Computed values

When a neutral Zn vacancy (V<sub>Zn</sub>) (site 2 of 3) in 6H-ZnS (supercell of 36 atoms) is calculated with DFT (LDA), the avg. 1NN radial relaxation around the defect (+ outward, − inward) is -0.102 Å and the largest displacement magnitude among host-lattice atoms is 0.134 Å. We ran DFT (PBEsol) on a neutral Si vacancy (site 1 of 4) in Hf2ZrTiSi4 (Pm) (32-atom cell) and found that its avg. 1NN radial relaxation around the defect (+ outward, − inward) is -0.019 Å and its largest displacement magnitude among host-lattice atoms is 0.121 Å.